Compound	Symmetry	Case	Theory	Result
AlAsSe3	C2/m	-	r2SCAN+D4	calculated band gap Eg 1.7 eV
orthorhombic PtRbCs₃Te	Pmn2₁, no. 31	-	r2SCAN+rVV10	density ρ 5.23 g cm⁻³; cohesion energy 2.63 eV per atom
antifluorite K₂O	Fm3̄m, no. 225	-	HSE06	calculated band gap Eg 3.1 eV
orthorhombic GaPtLa	Pnma, no. 62	-	r2SCAN+rVV10	density ρ 10.50 g cm⁻³; energy above the lowest-energy combination of other phases -24 meV per atom; cohesion energy 5.58 eV per atom; density of states at the Fermi energy 0.51 per eV per atom
tetragonal ReW₄Si₁₀	I4/m, no. 87	-	r²SCAN	modulus of rigidity 189 GPa; Young's modulus E 447 GPa
hexagonal Bi₃Ba₅	P6₃/mcm, no. 193	no spin	r2SCAN+rVV10	volume per atom 44 Å3/atom
tetragonal Mn₃Ge₅	P4̄n2, no. 118	-	r²SCAN	volume per atom 15 Å3/atom
monoclinic Hg₂₃Mg₈BPS₃₁	Cm, no. 8	-	HSEsol	formation enthalpy -0.6 eV per atom
tetragonal Ga₂S₃	I4̄, no. 82	-	r2SCAN+rVV10, without spin-orbit coupling, over all directions	electron effective mass m* 0.31 mₑ
garnet Sc₂Fe₃Y₃O₁₂	-	-	r2SCAN+U	formation enthalpy -3.1 eV per atom
cubic Co₇Sc₄Ge₆	Im3̄m, no. 229	-	r²SCAN	volume per atom 14 Å3/atom
orthorhombic Al₃Ni₄Ce₂	Cmce, no. 64	(021) surface, no spin	r²SCAN	electron work function 3.0 eV